Calculated properties

formula  method  result
film of hexagonal BeO (11$\bar{2}$0) on SiO$_{2}$ (101) [I$\bar{4}$2d]  r²SCAN+rVV10  shortest distance across 1.52 Å
ML h-BN in contact with Sc (0001)  r²SCAN+rVV10  unrelaxed work of separation 1.622 J/m²; spacing 2.262 Å; work function of the contact 3.676 eV; change of vacuum level on adding the sheet -0.779 eV
film of hcp Os (0001) on cubic SiC$_{2}$N$_{4}$ (111)  r²SCAN+rVV10  shortest distance across 2.17 Å
PbHfO$_{3}$/CaZrO$_{3}$ interface, (001) orientation, at the in-plane lattice constant of CaZrO$_{3}$  a dielectric-dependent hybrid+SOC  hole barrier from the first layer into the second 1.102 eV; calculated first layer's gap 3.080 eV; calculated second layer's gap 6.155 eV